First-principles data

Calculations on a LiScZr$_{11}$O$_{23}$(011) slab in No. 1 with r2SCAN yield a specific surface energy of 1.2 J/m2.
With r²SCAN+rVV10, we obtain for the (01-13) surface of BaSn2TeSe2 in P-3m1 a specific surface energy of 0.3 J/m2.